Calculations on antifluorite Li2Se (Fm-3m) (+1.5% biaxial strain in the (110) plane) with GW (G0W0@PBE) yield a calculated energy gap of 4.48 eV.